First-principles data

formula; symmetry; theory; result; lab value
D022 titanium trialuminide; -; rev-vdW-DF2; volume 15.8 Å³ per atom; -
CoGe3La; I4mm; r²SCAN+D3; "longitudinal speed of sound 5.03 km/s; transverse speed of sound 2.87 km/s; Debye temperature 361 K"; -
beta-caesium sulphate; -; revTPSS; energy of formation -1.87 eV per atom; formation enthalpy = -1420 kJ/mol (II, 298 K)
NaO4V2; C2/c; HSE06+D3; spin moment of V 1.15 μB; -